Compound & Case & Theory & Remark & s-like net spin within the atom's PAW radius [electrons] & p-orbital spin population in the atom's PAW sphere [electrons] & Spin-up minus spin-down d occupation in the atom's PAW sphere [electrons] \\
\hline
amorphous mixed oxide of indium, gallium and zinc in the atomic proportions 1:1:4 & Zn atom (neighbours O at 1.97, 1.98, 1.99 and 2.01 Å; nearest metal Ga at 2.83 Å; 5.25 Å from the defect) at an O vacancy with one H 2.2 Å away (charge 0; as H on metal; the missing O was bonded to 4 Zn; the metals nearest to the vacant site are Zn at 1.5 Å, Zn at 2.3 Å, Zn at 2.9 Å, Zn at 3.1 Å and Zn at 3.2 Å) & HSE06 on r²SCAN geometries & a learned potential made the glass; it may ionize in a larger cell; this form is never the stable one in HSE06 & 0.006 & 0.004 & 0.000 \\